Crystal	Space group	expt.	Theory	Cell parameter a [angstrom]
Er3Al5O12	Ia-3d	a = 11.962 Å (garnet)	revTPSS	11.972